DFT results

The (0001) surface plane of hexagonal VCo₃ in #194 (18.0-Å-thick slab) was studied in DFT (PBEsol) (remark: doubtful), where its density of states within about 0.2 eV of the Fermi energy equals 0.933 states/eV per atom, its spin polarization around the Fermi energy equals -21.45 % and its largest atomic spin magnetic moment equals 1.151 μ_B. Within r2SCAN+SOC, the (10-11) surface of Ta6Nb in R-3 (8.2 Å film) is found to have a density of states within about 0.2 eV of the Fermi energy of 1.224 states/eV per atom. Within HSE06 hybrid DFT, the (112̄0) surface plane of trigonal Co₅Pd₃ in #156 (5.2-Å-thick slab) (remark: doubtful: the run may have ended in a false, metastable or unconverged electronic or spin state) is found to have a density of states within about 0.2 eV of the Fermi energy of 0.197 states/eV per atom, a spin polarization around the Fermi energy of 16.81 % and a largest atomic spin magnetic moment of 2.318 μ_B. The (100) surface of V3Mo4 in I4/mmm (7.6 Å film) was studied in HSE06 hybrid DFT, where its density of states within about 0.2 eV of the Fermi energy equals 0.638 states/eV per atom. Within DFT (PBEsol), the (10-10) surface of Zr8NO2 in P-3m1 (11.7 Å film) is found to have a density of states within about 0.2 eV of the Fermi energy of 0.953 states/eV per atom. The (001) surface of Sc2SbS in Pnma (13.1 Å film) was studied in r2SCAN meta-GGA, where its density of states within about 0.2 eV of the Fermi energy equals 0.843 states/eV per atom. Within r2SCAN meta-GGA, the (112̄0) surface plane of rhombohedral BaNiCu₂ in #166 (6.2-Å-thick slab) is found to have a density of states within about 0.2 eV of the Fermi energy of 0.677 states/eV per atom. Within HSE06 hybrid DFT, the (110) surface plane of tetragonal HfPd₂Ag in #123 (9.6-Å-thick slab) is found to have a density of states within about 0.2 eV of the Fermi energy of 0.364 states/eV per atom. The (100) surface of BaPd2Au4 in I4/mmm (10.5 Å film) was studied in r2SCAN meta-GGA, where its density of states within about 0.2 eV of the Fermi energy equals 0.334 states/eV per atom. Within OFR2, tetragonal MgInAl in #129 is found to have a density of states within about 0.2 eV of the Fermi energy of 0.475 states/eV per atom. The (112̄0) surface plane of hexagonal ZrAuIn in #186 (9.1-Å-thick slab) was studied in DFT-LDA, where its density of states within about 0.2 eV of the Fermi energy equals 0.961 states/eV per atom. The (10-10) surface of Zr3Ir2RhAl3 in P-62m (18.3 Å film) was studied in DFT (PBEsol), where its density of states within about 0.2 eV of the Fermi energy equals 0.662 states/eV per atom. The (001) surface plane of tetragonal MgIn₄Ga₄ in #139 (7.1-Å-thick slab) was studied in DFT (PBEsol) (remark: doubtful), where its density of states within about 0.2 eV of the Fermi energy equals 0.267 states/eV per atom. Within r2SCAN meta-GGA, a (110) slab of V₅Cr₃ (approximately 8 Å thick) is found to have a density of states within about 0.2 eV of the Fermi energy of 1.028 states/eV per atom. The (112̄0) surface plane of hexagonal NbCu₂ in #191 (4.2-Å-thick slab) was studied in HSE06 hybrid DFT, where its density of states within about 0.2 eV of the Fermi energy equals 0.805 states/eV per atom. The (100) surface plane of tetragonal TaCoNi in #107 (4.7-Å-thick slab) was studied in DFT-LDA, where its density of states within about 0.2 eV of the Fermi energy equals 1.165 states/eV per atom, its spin polarization around the Fermi energy equals -33.28 % and its largest atomic spin magnetic moment equals 0.997 μ_B. The (110) surface plane of tetragonal MoCu in #123 (7.2-Å-thick slab) was studied in HISS, where its density of states within about 0.2 eV of the Fermi energy equals 0.619 states/eV per atom. The (110) surface plane of cubic MgYPdAg in #216 (21.6-Å-thick slab) was studied in HSE03, where its density of states within about 0.2 eV of the Fermi energy equals 0.595 states/eV per atom. The (112̄0) surface plane of rhombohedral AuIn₄Sb in #166 (9.2-Å-thick slab) was studied in DFT (PBEsol) (remark: doubtful), where its density of states within about 0.2 eV of the Fermi energy equals 0.393 states/eV per atom. The (101̄0) surface plane of hexagonal Mg₃Y₃AuCu₂ in #189 (12.8-Å-thick slab) was studied in r2SCAN meta-GGA, where its density of states within about 0.2 eV of the Fermi energy equals 0.857 states/eV per atom. The (110) surface plane of tetragonal Au₂AgZn in #123 (6.3-Å-thick slab) was studied in DFT (PBEsol) (remark: doubtful), where its density of states within about 0.2 eV of the Fermi energy equals 0.283 states/eV per atom. Within r2SCAN+SOC, the (110) surface plane of orthorhombic AgCu₆ in #71 (8.4-Å-thick slab) is found to have a density of states within about 0.2 eV of the Fermi energy of 0.308 states/eV per atom. Within HSE06 hybrid DFT, the (112̄0) surface plane of trigonal SrLaCu₂As₂ in #164 (6.2-Å-thick slab) is found to have a density of states within about 0.2 eV of the Fermi energy of 0.390 states/eV per atom. Within vdW-DF-cx, the (100) surface plane of orthorhombic CuBiO₃ in #62 (9.9-Å-thick slab) is found to have a density of states within about 0.2 eV of the Fermi energy of 0.482 states/eV per atom.